surface-chlorinated monoclinic HfO2(-111), Cl coverage 2.3 terminal + 6.9 bridging per nm², recoil ejection of O from the surface, kick 50° from the outward normal at a random open azimuth to the O atom with 3 O-Hf bonds to the surface, 2.20 Å below the highest atom, 1.31 nm² cell at 0 K, single trajectory after a 14.02 eV recoil by r²SCAN molecular dynamics (remark: may be off, as the trajectory didn't conserve energy well) → height gained by the oxygen atom after 91.66 fs 3.54 angstrom, height gained by the oxygen atom after 111.91 fs 4.02 angstrom, height gained by the oxygen atom after 131.94 fs 4.52 angstrom, height gained by the oxygen atom after 152.13 fs 5.03 angstrom